DFT results

Task: estimate the r2SCAN meta-GGA result for BaSeBr [Immm, No. 71] (-4.5% uniaxial strain along [010], other dimensions held).
Answer: mean distance to the closest neighbouring atom 2.947 angstrom, minimum distance from Se to its nearest neighbors 2.406 angstrom and maximum first-shell Se–neighbour separation r_max 2.406 angstrom